When C13H10N4Te5 (C2) is calculated with r2SCAN+D3(BJ), the first-shell ⟨d⟩ at the Te site is 2.083 Å.
When Li2AlBSe4 (I-4) is calculated with GGA-PBEsol, the electron effective mass m* is 0.42 m_e.
We ran MS-B86bl on NbPdSi (Pnma) ((010)-plane biaxial strain: -2.4%) (remark: doubtful: the average over energy may be far from the value at the Fermi level itself, and can even change the other way) and found that its DOS within ~0.4 eV of EF is 0.546 states/eV per atom.
When Ag7Cd (Fm-3m) is calculated with RPA@r2SCAN, the formation energy per atom is -0.02 eV/atom.
When L12 lanthanum tristannide (Pm-3m) is calculated with LDA, the DOS within ~0.4 eV of EF is 0.586 states/eV per atom.
We ran LDA on Sc4Sb2AsP (P-3m1) and found that its atomic volume is 21.1 Å³ per atom.
When Lu2TeS (R-3m) is calculated with HSE, the DOS within ~0.2 eV of EF is 0.229 states/eV per atom, the mean Fermi speed is 4.175 10⁵ m/s, the G_Hill is 35.29 GPa, the Hill-averaged Young's modulus is 92.72 GPa, the C11 is 126.5 GPa and the C12 is 60.69 GPa.
We ran r2SCAN+D3(BJ) on ZrTaSn2S8 (P2/m) and found that its formation energy per atom is -1.02 eV/atom.
When Sr2LaSnO (P4/mmm) is calculated with r²SCAN, the lowest optical phonon frequency at Γ (imaginary shown as negative) is 87.10 1/cm.
We ran SevenNet-l3i5 (machine-learned potential) on FeIn2SnO6 (R3) and found that its atomic volume is 12.7 Å³ per atom.
When Ti3Mo4 (I4/mmm) ((001)-plane biaxial strain: +0.8%) is calculated with HSEsol, the DOS within ~0.2 eV of EF is 0.734 states/eV per atom, the strain energy is 2.213 meV/atom and the avg. in-plane stress (+ = tension) is 2.783 GPa.
We ran PET-OMAD-S+D3(BJ) (machine-learned potential) on In3GaAl3As7 (R3m) and found that its B0 is 65 GPa.
When Ti2RuNi2Ag5 (P4/mmm) is calculated with GGA-PBEsol, the C13 is 122.1 GPa, the C33 is 194.8 GPa, the C44 is 85.69 GPa, the largest local spin magnetic moment μ_spin is 1.150 Bohr magnetons, the Hill-averaged Poisson ratio is 0.337 and the longitudinal wave velocity of the polycrystalline aggregate is 4.728 km s⁻¹.
When Ca2OsBiO6 (R-3) is calculated with GGA-PBEsol, the calculated band-gap energy is 0.00 eV.
We ran HSE on Mg2CuScS4 (Fmm2) and found that its lattice parameter along the a axis is 7.871 Å, its b-axis length is 7.872 Å, its lattice constant c is 11.37 Å, its density is 2.691 g/cm^3 and its mean nearest-neighbour (NN) spacing is 2.400 Å.
When Mn2Ag5Ga (Pbam) is calculated with GGA-PBEsol (remark: not the ground state), the longitudinal wave velocity of the polycrystalline aggregate is 4.054 km s⁻¹, the S-wave velocity of the polycrystalline material is 1.858 km s⁻¹ and the elastic-constant Debye temperature TD is 247.2 K.